Simulation summary

NbP (niobium phosphide) (space group P-6m2), (11-20)-oriented surface, 8.2 Å film by PBEsol+SOC => work function 4.11 eV
Ta2C (tantalum hemicarbide), (10-10)-oriented film, about 8 Å thick, with V for the outermost Ta by DFT (PBEsol) => work function 3.44 eV
C2Ga13(11-20) (space group R-3m), 7.6 Å film by DFT (PBEsol) => work function 4.14 eV
S3SeSnZr, 2D slab by DFT (PBE) => work function 5.94 eV
B2FeNi(010) (space group Pmc21), 3.9 Å film by DFT (PBEsol) => work function 5.29 eV
B2 BeNi(110), 9.1 Å film by DFT (PBEsol) => work function 5.24 eV
In3Ni2(10-10) (space group P-3m1), 7.5 Å film by DFT (PBEsol) => work function 4.38 eV
Ge2S5SbSc (space group P3m1), 2D slab, 2 layers by DFT-LDA (remark: doubtful) => work function 6.82 eV
ordered Ta0.5Nb0.5N(11-20) (space group P-6m2), 8.9 Å film by r2SCAN+SOC => work function 3.98 eV
CoFe3NiPt(11-20) (space group P3m1), 6.0 Å film by DFT-LDA => work function 5.31 eV
AuInSn(0001) (space group R-3m), 15.3 Å film by DFT (PBEsol) => work function 4.18 eV
PdP2 (palladium diphosphide) (space group C2/c), (001)-oriented surface, 12.4 Å film by WC => work function 5.03 eV
As2Bi2Sb2Se2Te7, substitutional P on the Se site (6-fold site) in a sheet, 1 in 4 by DFT (PBE) (remark: doubtful) => work function 5.15 eV
G-phase Al12Mn(001), 3.7 Å film by WC => work function 4.06 eV
PtRu2(001) (space group Immm), 4.1 Å film by r2SCAN+D3(BJ)-ATM => work function 4.18 eV
HfW(100) (space group Cmmm), 10.0 Å film by DFT (PBEsol) => work function 3.75 eV
α-MoB2 (space group P6/mmm), (11-20) surface, 4.5 Å film by r2SCAN+rVV10 => work function 5.27 eV
CuNi3(111) (space group Pm-3m), 6.0 Å film by DFT (PBE) => work function 4.98 eV
rock-salt zirconium nitride(110), 9.6 Å film by DFT (PBEsol) => work function 2.79 eV; vs expt.: ZrN (Fm-3m): work function = 3.9 eV
WTiSi2 (space group Imm2), (100) surface, 6.2 Å film by DFT (PBEsol) => work function 3.92 eV
Zn2In2S5 (space group P63mc), sheet, 1 layer by PBE+D3(BJ) (remark: doubtful) => work function 3.81 eV
TiNbO4 (space group Cmmm), (100) surface, 13.2 Å film by DFT (PBE) => work function 4.79 eV
BiLi5(10-10) (space group R32), 6.1 Å film by DFT (PBE) => work function 2.92 eV
NaHg (space group Cmcm), (001) surface, 10.7 Å film by rev-vdW-DF2 => work function 3.03 eV